Simulation summary

## tetragonal Cu1 K1 N2 V1 [P-4m2], -0.5% biaxial strain in the (001) plane
r²SCAN results
average DOS within approximately ±0.2 eV of the Fermi level: 0.248 states/eV per atom

## rhombohedral N3 Ta1 W2 [R32], +2% biaxial strain in the (0001) plane
TPSS results
average DOS within approximately ±0.2 eV of the Fermi level: 0.481 states/eV per atom

## AgNiPCl [R3m], on the lattice of AgNiPBr
WC results
remark: doubtful: the average over energy may be far from the value at the Fermi level itself, and can even change the other way
average DOS within approximately ±0.2 eV of the Fermi level: 0.635 states/eV per atom

## tetragonal Bi [I41/amd]
r²SCAN results
average DOS within approximately ±0.2 eV of the Fermi level: 0.528 states/eV per atom
mean Fermi velocity ⟨vF⟩: 14.83 10⁵ m/s

## tetragonal Al2 Ir1 Pt1 [P4/mmm], +3% biaxial strain in the (001) plane
GGA-PBE results
average DOS within approximately ±0.2 eV of the Fermi level: 0.300 states/eV per atom
elastic strain energy: 13.77 meV per atom
average in-plane stress (σxx + σyy)/2 (tensile > 0): 4.184 GPa

## PtFe [Pm-3m]
GGA-PBEsol results
remark: not the ground state
average DOS within approximately ±0.2 eV of the Fermi level: 1.402 states/eV per atom
mean Fermi velocity ⟨vF⟩: 3.165 10⁵ m/s
spin polarisation in the vicinity of the Fermi level: -80.99 %
maximum local spin moment: 2.941 μ_B
measured: PtFe (chemically ordered): ordered moment 2.8 μB (for Fe, neutron diffraction)

## trigonal S6 W2 Zr1 [P3m1], -1% biaxial strain in the (0001) plane
PBE+D3(BJ) results
remark: doubtful
average DOS within approximately ±0.2 eV of the Fermi level: 0.134 states/eV per atom

## Fe6PtNi [P4/mmm], -0.5% uniaxial strain along [100]
GGA-PBEsol results
average DOS within approximately ±0.2 eV of the Fermi level: 1.005 states/eV per atom
spin polarisation in the vicinity of the Fermi level: -53.69 %
maximum local spin moment: 2.676 μ_B
elastic strain energy: -0.007 meV per atom
uniaxial stress σ (positive in tension): -0.289 GPa

## rhombohedral Al4 Ir1 Pt3 [R3], +2% uniaxial strain along [0001], other dimensions held
revPBE results
average DOS within approximately ±0.2 eV of the Fermi level: 0.466 states/eV per atom

## hexagonal Cu1 Sb1 Ti1 [P63/mmc]
GGA-PBE results
average DOS within approximately ±0.2 eV of the Fermi level: 1.183 states/eV per atom

## Co3Sn3Si [Cm], -1% biaxial strain in the (001) plane
r²SCAN results
average DOS within approximately ±0.2 eV of the Fermi level: 0.518 states/eV per atom
elastic strain energy: 1.769 meV per atom
average in-plane stress (σxx + σyy)/2 (tensile > 0): -1.755 GPa

## rock-salt LuS
GGA-PBE results
average DOS within approximately ±0.2 eV of the Fermi level: 0.410 states/eV per atom
mean Fermi velocity ⟨vF⟩: 9.538 10⁵ m/s

## Tb2BiO2 [I4/mmm], +1.5% biaxial strain in the (100) plane
WC results
average DOS within approximately ±0.2 eV of the Fermi level: 2.341 states/eV per atom
spin polarisation in the vicinity of the Fermi level: -94.54 %
maximum local spin moment: 5.837 μ_B

## cubic La1 N1 [Fm-3m], on the lattice of TmN
WC results
average DOS within approximately ±0.2 eV of the Fermi level: 0.371 states/eV per atom

## tetragonal Al2 Ni1 Ru1 [P4/mmm], +1.6% uniaxial strain along [001]
GGA-PBE results
average DOS within approximately ±0.2 eV of the Fermi level: 0.363 states/eV per atom
mean Fermi velocity ⟨vF⟩: 5.198 10⁵ m/s
elastic strain energy: 2.490 meV per atom
uniaxial stress σ (positive in tension): 3.778 GPa

## orthorhombic Si1 Ta1 [Cmmm]
GGA-PBEsol results
average DOS within approximately ±0.2 eV of the Fermi level: 0.410 states/eV per atom
mean Fermi velocity ⟨vF⟩: 8.327 10⁵ m/s

## Mo1 Re1 S4, 2D form, +0.75% biaxial strain in its plane
DFT-LDA results
average DOS within approximately ±0.2 eV of the Fermi level: 0.513 states/eV per atom
elastic strain energy: 1.502 meV per atom
avg. in-plane σ2D (tension > 0): 0.880 N/m

## tetragonal Pt1 Si1 [P4/nmm]
GGA-PBEsol results
average DOS within approximately ±0.2 eV of the Fermi level: 0.131 states/eV per atom

## MoN [P63/mmc], -1.6% biaxial strain in the (10-10) plane
DFT-LDA results
average DOS within approximately ±0.2 eV of the Fermi level: 0.387 states/eV per atom

## monoclinic C1 Ge2 Si1 [Cm], +4.5% uniaxial strain along [001], other dimensions held
GGA-PBEsol results
average DOS within approximately ±0.2 eV of the Fermi level: 0.117 states/eV per atom
elastic strain energy: 19.57 meV per atom
uniaxial stress σ (positive in tension): 8.530 GPa

## tetragonal Co2 Fe1 Pd1 [P4/mmm]
GGA-PBE results
average DOS within approximately ±0.2 eV of the Fermi level: 0.888 states/eV per atom
mean Fermi velocity ⟨vF⟩: 3.526 10⁵ m/s
spin polarisation in the vicinity of the Fermi level: -65.16 %
maximum local spin moment: 2.806 μ_B

## monoclinic Ge1 N4 Pt2 Zr1 [Cm]
r²SCAN results
average DOS within approximately ±0.2 eV of the Fermi level: 0.390 states/eV per atom

## NbTaN2 [P-6m2]
r²SCAN results
average DOS within approximately ±0.2 eV of the Fermi level: 0.044 states/eV per atom

## hexagonal Al1 C2 Ge1 Sc4 [P-6m2], +1.5% uniaxial strain along [0001]
DFT-LDA results
average DOS within approximately ±0.2 eV of the Fermi level: 0.477 states/eV per atom